Computed values

Q: What does rev-vdW-DF2 give for 3R-molybdenum disulphide [R3m] (+0.75% (0001) biaxial strain)?
A: The E_strain is 1.602 meV per atom and the average in-plane normal stress (+ tensile, − compressive) is 1.984 GPa.

Task: estimate the r2SCAN+D4 result for Sb2S3 (antimony sulfide) [R-3m] (+0.75% (0001) biaxial strain).
Answer: E_strain 0.939 meV per atom and average in-plane normal stress (+ tensile, − compressive) 0.843 GPa